Simulation summary

| Compound | Space group | Case | Theory | Remark | Result |
|---|---|---|---|---|---|
| RuAl | Pm-3m | step along [010] on the Al-ended (100) surface, unreconstructed, one layer high, from the vicinal (201) surface with terraces 6.0 Å wide, lowest-energy edge termination in PBEsol at midway chemical potentials, whose least coordinated atom is Al with 6 neighbours, with 0.5 more Al atoms per period than the crystal and its terraces would have | r²SCAN+rVV10 on rescaled PBEsol geometries | such dipoles came out smaller than the few measured ones | step-edge dipole p_step per unit cell along the step (positive if the work function drops) -0.437 D |
| bilayer of WSSe (S-W-Se from the bottom) on WSSe (Se-W-S from the bottom) sliding from AbA BcB to AbA CaC stacking | - | sites lettered from the bottom, anions in capitals | r²SCAN+rVV10 | not checked against measurements | line energy of a shear domain wall in the Frenkel-Kontorova model 0.970 eV/nm; Frenkel-Kontorova tensile soliton energy 1.540 eV/nm; tensile soliton width (Frenkel-Kontorova model) 6.87 nm |
| BHF(ads) on Ir(211) | - | - | optB88-vdW//rev-vdW-DF2 | the same calculation in rev-vdW-DF2 missed its lab check; some starts fell apart, so it may be short-lived | formation energy referenced to gas-phase BH3, HF and H2 -2.70 eV |
| amorphous SiO2 with 4.1 OH per nm² | - | reaction O-H* + HfCp2Cl2 → O-Hf(C5H5)2Cl* + HCl (HfCp2Cl2 = dichlorobis(cyclopentadienyl)hafnium) at a full inhibitor layer of bis(dimethylamino)dimethylsilane (bound by SiMe2(NMe2)2 + H* → SiC4H12N* + C2H7N; 2.1 per nm²), less one molecule per cell,, 1.45 nm² cell, gas at 10 Pa | transition-state theory on HSE06-D3(BJ)//r²SCAN+rVV10 | not checked against measurements; one patch of a glass that a learned potential made; the reference layer relaxed to a lower form; the slab has a lower form; with estimated vibrations | common logarithm of the net per-site reaction rate in s⁻¹ at 150 °C, competition from other reactions ignored -5.1; common logarithm of the net per-site reaction rate in s⁻¹ at 250 °C, competition from other reactions ignored -4.6; common logarithm of the net per-site reaction rate in s⁻¹ at 350 °C, competition from other reactions ignored -4.2 |
| dissociative electron capture by gaseous SnClBr to give SnCl⁻ and atomic bromine | - | - | CCSD(T)//ωB97X-D3(BJ) | not checked against measurements | 0 K thermochemical limit for the reaction 1.97 eV |
| gaseous GeCl2(NHMe2) | - | name: dichloro(dimethylamine)germanium | ωB97M-V//ωB97X-D3(BJ) | - | energy change of the cation on relaxation from the neutral geometry -0.65 eV |
| diamond cubic Si | - | (C_Si–S_Si) defect complex, charge +1, spin 1/2, about C3v symmetry, nucleus: Si with 4 Si at 2.35 to 2.36 Å, 5.53 Å from the atom with the most spin, mean of 3 alike | HSE06 hybrid DFT | sensitive to the k-mesh; rough, as it's sensitive to the k-mesh; the isotropic part lacks core polarization | smallest-magnitude principal value of the ²⁹Si hyperfine tensor -6.59 MHz; ²⁹Si A-tensor principal component of second-largest magnitude -7.01 MHz; largest-magnitude principal value of the ²⁹Si hyperfine tensor -12.5 MHz |
| In-Zn-O in the amorphous phase (In:Zn at. ratio 1:5) | - | Zn atom (neighbours O at 1.92, 1.99 and 2.06 Å; nearest metal Zn at 2.99 Å; 1.9 Å from the defect) at an O vacancy (charge +1; the missing O was bonded to 4 Zn; nearest metals Zn at 1.8 Å, Zn at 1.9 Å, Zn at 2.0 Å, Zn at 2.5 Å and Zn at 3.2 Å) | r2SCAN meta-GGA | a learned potential made the glass; this form is never the stable one in HSE06 | atomic s spin population ρ_s in the PAW sphere 0.026 electrons; p component of the local spin magnetization in the PAW sphere 0.034 electrons; spin-up minus spin-down d occupation in the atom's PAW sphere 0.010 electrons |
| Ru(0001)-(2×2) with 0.25 ML of O in hcp sites | - | C atom (bonded to 3 H and Al; one of 2 alike) of intact adsorbed AlMe2(OiPr), coverage 0.99 per nm² | RPBE ΔSCF on r²SCAN+rVV10 geometries | not checked against measurements | C 1s binding energy shift relative to C bonded to 3 H and Al in gas-phase dimethylaluminum isopropoxide, after adding the work function of the adsorbate-free surface -1.74 eV |
| second transition state in the aqueous cleavage of the Si-O bond of SiF2-O in the ring SiF2O(SiH2O)3 (a cluster model of SiO2) by water | - | 3 further explicit waters, in pure water, associative path; at this point: H transfer | ωB97M-V/SMD//B3LYP-D4 | - | WBI of the Si–O bond to the leaving group 0.68; IAO net charge q(Si) of the central atom 1.96 e; charge of the departing O atom in the intrinsic atomic orbital basis -1.02 e |
| In-Zn-O in the amorphous phase (In:Zn at. ratio 1:3) | - | In atom (bonded to 4 O; to 6 O without the defect; 2.65 Å from the defect) at an O vacancy (charge +2; the missing O was bonded to 2 In and 2 Zn; nearest metals In at 2.1 Å, Zn at 2.6 Å, Zn at 2.6 Å, In at 2.7 Å and Zn at 3.2 Å) | HSE06 on r²SCAN geometries | such values missed their lab check, which had only other elements; a learned potential made the glass; includes a lasting rearrangement of the glass | ¹¹⁵In quadrupole coupling C_Q (eQV_zz/h) 142 MHz |
| WSi2 | I4/mmm | C11b structure, in biaxial tension in (100), equal strains in the plane, free along its normal | r2SCAN meta-GGA | past the first instability in r2SCAN | average in-plane true stress at 10% biaxial strain 32.1 GPa; average in-plane true stress at 11.4% biaxial strain 32.8 GPa; average in-plane true stress at 12% biaxial strain 32.8 GPa; average in-plane true stress at 13% biaxial strain 31.8 GPa; average in-plane true stress at 14% biaxial strain 27.2 GPa |
| regular In-O bond near the interface of amorphous Al2O3 on bixbyite In2O3(001) | - | 0.3 Å into the amorphous Al2O3 from interface 1, total charge 0, reaction: In-O + H2 → In-H + H-O | HISS | one path at one site in one model; the bonds that change differ from those named; the products have a lower arrangement; not checked against measurements | activation energy for the reverse reaction, E_a,r 0.78 eV; energy change of the reaction (products minus reactants) -0.47 eV |
| gaseous NiBr2 | - | name: nickel dibromide | r²SCAN-D4//ωB97X-D3(BJ) | not checked against measurements; not a one-electron transition, so may not be a spectrum's first strong band | vertical electron affinity EA_v 2.68 eV; negative-ion vertical detachment energy 2.83 eV |
| ScPdGe | P-62m | r2SCAN structure | HSE06 hybrid DFT | - | ρλ along the a axis at constant λ 17.8 ×10⁻¹⁶ Ω m²; resistivity–mean free path product for transport along c, constant-λ approximation 10.3 ×10⁻¹⁶ Ω m²; resistivity-mean free path product ρλ in the constant-λ approximation (from the orientationally averaged conductivity) 14.3 ×10⁻¹⁶ Ω m² |
| zinc-blende Ge0.5Si0.5 | F-43m | Co_i center | r2SCAN meta-GGA | - | nearest-neighbour distance d_NN of Co (neighbour: Si), charge +1 2.40 Å |
| adsorbed OH layer on the Si-terminated (021) surface of C49-phase TiSi2 (lattice constants a < c < b) | - | 1.36 nm² cell | optB88-vdW//rev-vdW-DF2 | not checked against measurements; the surface itself rearranges; lies above a mixture of thinner and denser layers in rev-vdW-DF2 | mean formation energy per adsorbate at 14.7 per nm², against H2O(g) and H2(g) -1.15 eV |
| aqueous cleavage of the Si-N bond of SiCl(OH)2-NHSiH3 (a cluster model of nitride with leftover Cl) by F⁻ | - | 3 further explicit waters, etchant at 1 mol/L, associative path | PBE0-D3(BJ)/SMD//B3LYP-D4 | this method missed its lab check; a lower path may exist; ωB97M-V's Si-N barriers are far below those from measured etch rates | Gibbs free energy barrier at 25 °C (largest rise from the reactants or any preceding minimum) 78.3 kJ/mol; log10 k (Eyring, per bond, k in s⁻¹, 25 °C, 1 M etchant) -0.9 |
| a-InGaZnO4 (cooling rate 3 K/ps) | - | O atom (neighbours Ga at 1.87 Å (which has 4 O), Zn at 1.89 Å (4 O), Zn at 1.94 Å (4 O); 2.39 Å from the defect) at interstitial H (charge 0; as H on metal; nearest metals Zn at 1.8 Å, Ga at 2.2 Å, Zn at 2.4 Å, Zn at 2.6 Å and Ga at 2.7 Å) | LAK on r²SCAN geometries | a learned potential made the glass; this form is never the stable one in HSE06 | ¹⁷O a_iso -34.8 MHz; principal ¹⁷O hyperfine coupling constant of smallest magnitude -10.9 MHz; principal ¹⁷O HFCC (middle in magnitude) -11.4 MHz; largest-magnitude principal value of the ¹⁷O hyperfine tensor -82.2 MHz |
| NbAl3 | I4/mmm | H migration by the interstitial mechanism, no tunneling, in the fastest direction, within the (001) plane | RPBE + harmonic transition-state theory on rescaled r²SCAN geometries and vibrations | not checked against measurements | log₁₀ D (D in m²/s) at 100 °C -12.9; log₁₀ D (D in m²/s) at 400 °C -9.7; log₁₀ D (D in m²/s) at 800 °C -8.3; apparent activation energy of the diffusion coefficient at 400 °C 0.51 eV; common logarithm of the diffusion frequency factor D₀ in m²/s at 400 °C -5.9 |
| hydroxylated anatase TiO2(001), with 4.7 terminal OH per nm² | - | C atom (in C3H9Si; bonded to 3 H and Si; one of 3 alike) of the adsorbed product of the step O-H* + SiMe3(NMe2) → O-SiMe3* + HNMe2, coverage 0.78 per nm² | r²SCAN ΔSCF on r²SCAN+rVV10 geometries | its lab check passed, but had no case like this; the real surface's full reconstruction is left out; the product may have lower forms | C 1s XPS binding energy referred to the vacuum level of the surface before adsorption and calibrated to a single measured peak 289.18 eV |
| amorphous SiOCN with 11 at.% H (Si40O40N18C10H14 model) | - | reaction Si-O + H2 → Si-H + H-O of one molecule with one Si-O bond, at one 1.68 Å bond picked for a low transition state, with the attacked Si bonded to 2 O, 1 N and 1 C, and the leaving O to 2 Si at an angle of 153° to the bond | r²SCAN on r²SCAN+rVV10 geometries | barely checked against measurements; the glass is a bond-switching model; probably about 0.2 eV too low, to judge by coupled cluster on molecules | E_TS (vs. free gas + empty glass) 1.80 eV; reaction barrier measured from the molecule's most stable state beside the bond 1.83 eV |
| zinc-blende InP | F-43m | (Va_In–Va_P) defect complex, charge +1, spin 1/2, about Cs symmetry, nucleus: P with 4 In at 2.56 Å, 4.09 Å from the atom with the most spin, mean of 2 alike | DD-PBE0 on HSE06 geometries | - | Voronoi spin population of the atom 0.046 electrons |
| vacancy of S beside a vacancy of S across the layer in free-standing monolayer 2H-MoS2 | - | - | r²SCAN+rVV10 | not checked against measurements | formation energy in the 0 charge state from α-S 5.84 eV; formation energy of the neutral defect under Mo-rich conditions 3.06 eV; formation energy of the neutral defect under S-rich conditions 5.84 eV |